DFT results

ωB97M-V/SMD//B3LYP-D4 run on hydrolysis of the Si-Si bond in SiH(OH)₂-SiH₃ (a cluster model of silicon) in aqueous solution, direct pathway with no adduct intermediate, in pure water, 3 extra water molecules treated explicitly (remark: this method missed its lab check) finished: Gibbs free energy of the reactant complex relative to the separated reactants at 25 °C = 8.9 kJ/mol, free energy of the first transition state (Si–O bond formation, Si–Si bond breaking and hydrogen transfer) with respect to the isolated reactants at 25 °C = 93.9 kJ/mol, ΔG(INT) relative to isolated reactants (bond cleaved, new group on central atom, T = 25 °C) = 70.9 kJ/mol, Gibbs free energy change from the separated reactants to the product complex at 25 °C = -105.5 kJ/mol